First-principles data

With MACE-MPA-0 (machine-learned potential), we obtain for HfZrTi2As2 in Cmmm, #65 a B0 of 162 GPa.